{"compound": "reaction Co(EtCp)2* → Co(cyclo[C(CHCH3)CHCHCHCH])(EtCp)* + H* on Si-terminated CoSi2(111) precovered with 4.0 CH3 per nm²", "system": "1.49 nm² cell", "method": "rev-vdW-DF2", "remark": "this method missed its lab check on clean surfaces' barriers; includes a transfer of charge that depends on the cell, and is probably overstated", "activation energy from the adsorbed reactant [eV]": 1.13}
{"compound": "the reaction Hf(N(CH3)2)3(NH2)* → Hf(N(CH3)2)3(NH)* + H* on Hf/N-terminated HfN(100)", "method": "rev-vdW-DF2", "remark": "this method missed its lab check", "activation energy from the adsorbed reactant [eV]": 1.28}
{"compound": "CH2C(ads) → CH2(ads) + C(ads) on Al-terminated Ni2Al3(10-11)", "method": "optB88-vdW//rev-vdW-DF2", "remark": "the same calculation in rev-vdW-DF2 missed its lab check", "activation energy from the adsorbed reactant [eV]": 1.65}
{"compound": "reaction Ir(hfac)(CO)2* → Ir(CO)2* + hfac* on Ir(111) precovered with 11.2 Al per nm²", "system": "1.61 nm² cell, hfac: hexafluoroacetylacetonate", "method": "RPBE//rev-vdW-DF2", "remark": "the surface itself rearranges; it may split as it lands; the search may have missed a lower arrangement of the layer; the saddle is mainly another motion than the bond's breaking; further bonds break past the saddle", "activation energy from the adsorbed reactant [eV]": 0.29}